First-principles data

1. Cr$_5$Al intermetallic (Cmmm): r2SCAN shifted to the HSE06 gap refractive index at long wavelengths 5.98, electronic permittivity 35.8, refractive index at 589 nm 3.76, birefringence at long wavelengths 0.612, birefringence at 589 nm 0.316, onset of direct absorption at 1 per μm 0.41 eV
2. FrPaB$_2$O$_6$ (Pmn2$_1$): r2SCAN shifted to the HSE06 gap with spin–orbit coupling refractive index at long wavelengths 1.69, electronic permittivity 2.87, refractive index at 589 nm 1.72, birefringence at long wavelengths 0.027, birefringence at 589 nm 0.030, Abbe number 46
3. RhSnS (P21/c): r2SCAN shifted to the HSE06 gap refractive index at long wavelengths 4.53, electronic permittivity 20.5, refractive index at 589 nm 4.48, birefringence at long wavelengths 0.283, birefringence at 589 nm 1.264, onset of direct absorption at 1 per μm 0.93 eV
4. Ag$_2$Sc$_2$PuS$_6$ (silver scandium plutonium sulfide) (C2/m): r2SCAN shifted to the HSE06 gap refractive index at long wavelengths 2.70, electronic permittivity 7.28, refractive index at 589 nm 3.07, birefringence at long wavelengths 0.185, birefringence at 589 nm 0.309, onset of direct absorption at 1 per μm 1.69 eV
5. NaLiAl$_2$Te$_4$ (sodium lithium aluminum telluride) (I$\bar{4}$): r2SCAN+rVV10 shifted to the HSE06 gap refractive index at long wavelengths 2.35, electronic permittivity 5.54, refractive index at 589 nm 2.51, birefringence at long wavelengths 0.026, birefringence at 589 nm 0.017, Abbe number 11
6. CaFe$_3$(CO$_3$)$_4$ (R3): r2SCAN+U shifted to the HSE06 gap refractive index at long wavelengths 1.75, electronic permittivity 3.07, refractive index at 589 nm 1.78, birefringence at long wavelengths 0.206, birefringence at 589 nm 0.221, Abbe number 41
7. silver(I) tricyanomethanide (AgC$_4$N$_3$) (Ima2): r2SCAN+rVV10 shifted to the HSE06 gap refractive index at long wavelengths 1.88, electronic permittivity 3.53, refractive index at 589 nm 1.93, birefringence at long wavelengths 0.359, birefringence at 589 nm 0.396, Abbe number 23
8. Mg$_7$Al$_{22}$O$_{40}$ (magnesium aluminum oxide) (Cm): r2SCAN shifted to the HSE06 gap refractive index at long wavelengths 1.68, electronic permittivity 2.81, refractive index at 589 nm 1.69, birefringence at long wavelengths 0.005, birefringence at 589 nm 0.005, Abbe number 79
9. AgBi2TaO6 (P21/c): r2SCAN shifted to the HSE06 gap refractive index at long wavelengths 2.33, electronic permittivity 5.41, refractive index at 589 nm 2.42, birefringence at long wavelengths 0.084, birefringence at 589 nm 0.100, Abbe number 19
10. Sr$_7$H$_{12}$Cl$_2$ (P$\bar{6}$): r2SCAN shifted to the HSE06 gap refractive index at long wavelengths 1.86, electronic permittivity 3.47, refractive index at 589 nm 1.91, birefringence at long wavelengths 0.019, birefringence at 589 nm 0.025, Abbe number 25
11. Cs$_4$WF$_{10}$ (cesium tungsten fluoride) (I4): r2SCAN shifted to the HSE06 gap refractive index at long wavelengths 1.50, electronic permittivity 2.24, refractive index at 589 nm 1.51, birefringence at long wavelengths 0.014, birefringence at 589 nm 0.015, Abbe number 59
12. ThSe2 (Pnma): r2SCAN+rVV10 shifted to the HSE06 gap refractive index at long wavelengths 3.08, electronic permittivity 9.51, refractive index at 589 nm 3.51, birefringence at long wavelengths 0.026, birefringence at 589 nm 0.082, onset of direct absorption at 1 per μm 2.13 eV
13. IrSi$_3$P$_3$ (P2$_1$): r2SCAN shifted to the HSE06 gap refractive index at long wavelengths 3.59, electronic permittivity 12.9, refractive index at 589 nm 4.15, birefringence at long wavelengths 0.062, birefringence at 589 nm 0.141, onset of direct absorption at 1 per μm 2.33 eV
14. AcNiOsO6 (P312): r2SCAN+U shifted to the HSE06 gap refractive index at long wavelengths 2.65, electronic permittivity 7.02, refractive index at 589 nm 2.81, birefringence at long wavelengths 0.237, birefringence at 589 nm 0.206, onset of direct absorption at 1 per μm 1.42 eV
15. K$_2$TeS$_4$ (C2/m): r2SCAN+rVV10 shifted to the HSE06 gap refractive index at long wavelengths 2.54, electronic permittivity 6.44, refractive index at 589 nm 2.93, birefringence at long wavelengths 0.631, birefringence at 589 nm 0.951, onset of direct absorption at 1 per μm 2.45 eV
16. C4H5DyN2O7S (P21/c, monoclinic): r2SCAN+rVV10 shifted to the HSE06 gap refractive index at long wavelengths 1.72, electronic permittivity 2.94, refractive index at 589 nm 1.74, birefringence at long wavelengths 0.191, birefringence at 589 nm 0.213, Abbe number 37